{"formula": "La2RhPt3Si4", "sg": "C222", "case": "Ca substituting for La, 1 in 6", "xc": "PBEsol", "substitutional energy [eV]": 0.8}
{"formula": "triclinic Sn3Ge5SeTe7", "sg": "P1", "case": "Ga_{Ge} (site 5 of 5), 1 out of 10", "xc": "HSE06", "remark": "doubtful: it includes the strain energy of another functional's geometry", "substitutional energy [eV]": -0.2}
{"formula": "(010) monoclinic ordered Hf0.5Zr0.5O2 surface", "sg": "Pc", "case": "10.1 Å slab", "xc": "PBEsol", "EA [eV]": 3.7}
{"formula": "A-type yttrium sesquioxide", "sg": "P-3m1", "case": "N_{O} (6-fold site), 1 out of 18", "xc": "BLYP", "remark": "doubtful: differences from other cells or methods may come from unequal k-meshes, smearings or other settings", "maximum local spin moment [μB]": 0.796}
{"formula": "(110) tetragonal Ga2Co3Fe surface", "sg": "P4/mmm", "case": "6.0 Å slab", "xc": "HSE06", "remark": "doubtful: it includes the strain energy of another functional's geometry", "surface energy [J/m2]": 1.4}
{"formula": "tetragonal In3MoZr4", "sg": "P4/mmm", "case": "neutral Zr_{Mo}, cell size N_atoms = 32", "xc": "r2SCAN+SOC", "density of states within about 0.4 eV of the Fermi energy [states/eV per atom]": 0.654}
{"formula": "Mg2SeTe", "sg": "R-3m", "case": "(10-10) surface, 10.4 Å film", "xc": "LDA", "ionization energy [eV]": 4.3}
{"formula": "tetragonal La2O", "sg": "P4/mmm", "case": "neutral v_{La} (14-fold site), lanthanum-rich, 24 atoms/cell", "xc": "r2SCAN+rVV10", "defect formation enthalpy ΔHf [eV]": 2.1}
{"formula": "hexagonal Ti4C2AsP", "sg": "P-6m2", "xc": "PET-OMat-S (machine-learned potential)", "min. optical phonon freq. at Γ (imag. as negative) [cm⁻¹]": 139.2}
{"formula": "cubic Cd4RhY", "sg": "F-43m", "xc": "PBEsol", "polycrystalline shear modulus in the Voigt-Reuss-Hill approximation [GPa]": 47.39, "E_Hill [GPa]": 122.4, "second-order elastic constant C11 [GPa]": 160.1, "second-order elastic constant C12 [GPa]": 66.41, "second-order elastic constant C44 [GPa]": 47.77, "highest Gamma-point phonon wavenumber of the calculated cell [cm⁻¹]": 270.8}
{"formula": "orthorhombic Pt3Fe2", "sg": "Fdd2", "xc": "PBEsol+DMFT", "largest screened d-shell local moment in the paramagnetic phase [μB]": 2.722, "maximum short-time (τ = 0) d-shell moment [μB]": 2.913}
{"formula": "NbNiAs", "sg": "Pnma", "case": "(100) surface, 9.4 Å film", "xc": "r2SCAN", "computed energy band gap [eV]": 0.0}
{"formula": "monoclinic Ga2AlIn2Sc2N7", "sg": "Cm", "xc": "TPSS", "remark": "doubtful", "hole effective mass (harmonic mean over directions) [m_0]": 0.921}
{"formula": "Hg5Zn3Te8", "sg": "P1", "case": "neutral Te vacancy (site 4 of 8), 32-atom cell, from the pure elements", "xc": "HSE06", "remark": "doubtful: it includes the strain energy of another functional's geometry", "defect formation enthalpy ΔHf [eV]": 1.7}
{"formula": "orthorhombic Al6NiTi3", "sg": "Amm2", "xc": "r2SCAN", "remark": "doubtful: the cell and its end members may not have kept one structure", "E_mix (ref. Ti2Al3 and Ni2Al3, both I4/mmm) [meV per atom]": 67.48}
{"formula": "hexagonal CrTa2B6", "sg": "P6/mmm", "case": "Al_{B} (site 1 of 2), 1 out of 24", "xc": "HSE06", "substitutional energy [eV]": 4.9}
{"formula": "(010) orthorhombic IrYGe surface", "sg": "Pnma", "case": "8.5 Å slab", "xc": "rev-vdW-DF2", "density of states within about 0.2 eV of the Fermi energy [states/eV per atom]": 0.543}
{"formula": "monoclinic Pt8Ba2As", "sg": "Cm", "xc": "r2SCAN", "lattice parameter a [angstrom]": 5.604, "unit-cell parameter b [angstrom]": 18.28, "lattice parameter c [angstrom]": 4.258}
{"formula": "(100) tetragonal CoTi4 surface", "sg": "I4/m", "case": "3.5 Å slab", "xc": "HSE06", "remark": "doubtful: it includes the strain energy of another functional's geometry", "surface energy [J/m2]": 2.2}
{"formula": "(110) orthorhombic ZnHgSSe surface", "sg": "P2221", "case": "4.1 Å slab", "xc": "HSE06", "mean nearest-neighbour distance [angstrom]": 2.360, "film thickness t from the outermost nuclear positions [angstrom]": 2.704, "shortest interatomic contact [angstrom]": 2.257}
{"formula": "trigonal Sn2AlBa3O9", "sg": "P-3m1", "case": "neutral v_{Sn}, vs. pure elements, 30 atoms/cell", "xc": "r2SCAN", "defect formation enthalpy ΔHf [eV]": 11.5}
{"formula": "(010) monoclinic CuBSSe surface", "sg": "Cc", "case": "14.4 Å slab", "xc": "PET-OMAD-S (machine-learned potential)", "surface energy [J/m2]": 0.4}
{"formula": "Ni3Au2CuSn6", "sg": "P-3m1", "case": "(10-10) surface, 7.0 Å film", "xc": "r2SCAN", "mean nearest-neighbour distance [angstrom]": 2.557, "film thickness t from the outermost nuclear positions [angstrom]": 5.728, "shortest interatomic contact [angstrom]": 2.486}
{"formula": "HfBi2Sb", "sg": "Cmc21", "xc": "r2SCAN", "polycrystalline shear wave velocity [km s⁻¹]": 1.778, "Debye temperature ΘD from the average sound velocity [K]": 197.1}